Calculated properties

Na2Li2AgCl3Br2 (Imm2) | PET-MAD-S 1.6 (machine-learned potential) (remark: doubtful: the cell and its end members may not have kept one structure) | E_mix (ref. Na4AgCl3Br2 and Li4AgCl3Br2, both Immm) 12.75 meV/atom